Within GGA-PBE, Fe$_3$Ir$_4$Ni$_2$Si$_3$ (P$\bar{3}$m1) is found to have a spin polarization P close to the Fermi level of -42.16 % and a largest atomic spin magnetic moment of 2.827 Bohr magnetons.

Fe2OSe (I-4m2) was studied in LDA (remark: not the ground state; doubtful), where its spin polarization P close to the Fermi level equals -54.09 % and its largest atomic spin magnetic moment equals 2.365 Bohr magnetons.

Ba2SnRuO6 (Fm-3m) was studied in GGA-PBE (remark: doubtful), where its spin polarization P close to the Fermi level equals -87.42 %.

Within GGA-PBEsol, MgGdCo$_4$ (F$\bar{4}$3m) (remark: not the ground state) is found to have a spin polarization P close to the Fermi level of -67.96 % and a largest atomic spin magnetic moment of 6.670 Bohr magnetons.

Hf$_3$V$_2$N$_5$ (Immm) was studied in r²SCAN (remark: doubtful), where its spin polarization P close to the Fermi level equals 23.39 % and its largest atomic spin magnetic moment equals 1.691 Bohr magnetons.

Sr2ZrRuO6 (P4/mmm) (at 2 GPa) was studied in GGA-PBE, where its spin polarization P close to the Fermi level equals -49.79 %.

Within GGA-PBE, MnCo7 (Cmm2) (remark: doubtful) is found to have a spin polarization P close to the Fermi level of -43.24 %.

Within r²SCAN, Sr$_2$Cu$_3$O$_4$Cl$_2$ (I4/mmm) (using the Sr$_2$Cu$_3$O$_4$Br$_2$ cell parameters) is found to have a spin polarization P close to the Fermi level of 14.73 %.

Within LDA, CoAg$_2$Al (P3m1) (under 5 GPa) (remark: doubtful) is found to have a spin polarization P close to the Fermi level of -38.76 % and a largest atomic spin magnetic moment of 1.092 Bohr magnetons.

Bi$_2$RuFeO$_6$ (R3) was studied in GGA-PBEsol (remark: doubtful), where its spin polarization P close to the Fermi level equals 21.70 %.

Within GGA-PBE, Hf$_3$VN$_4$ (Pm$\bar{3}$m) (using the Hf$_3$TiN$_4$ cell parameters) is found to have a spin polarization P close to the Fermi level of 23.84 %.

BaCoSO (Cmcm) (+2.25% strain along [010], no Poisson relaxation) was studied in GGA-PBEsol (remark: doubtful), where its spin polarization P close to the Fermi level equals -55.95 %.

A two-dimensional (2D) nanosheet of VPBr (under an in-plane biaxial strain of +2%) was studied in r²SCAN (remark: doubtful), where its spin polarization P close to the Fermi level equals -40.18 %.

Cu2SiO4 (I41/amd) (-0.75% uniaxial strain along [001]) was studied in GGA-PBEsol, where its spin polarization P close to the Fermi level equals -5.52 %, its largest atomic spin magnetic moment equals 0.583 Bohr magnetons and its E(ε) − E(0) equals 0.252 meV per atom.

A15 V$_3$Al was studied in GGA-PBE, where its spin polarization P close to the Fermi level equals -1.94 % and its largest atomic spin magnetic moment equals 0.284 Bohr magnetons.

Fe3CoNi (Fmm2) (-1.2% biaxial strain in the (100) plane) was studied in GGA-PBEsol, where its spin polarization P close to the Fermi level equals -40.23 %, its largest atomic spin magnetic moment equals 2.540 Bohr magnetons, its E(ε) − E(0) equals 1.264 meV per atom and its avg. in-plane stress (+ = tension) equals -1.339 GPa.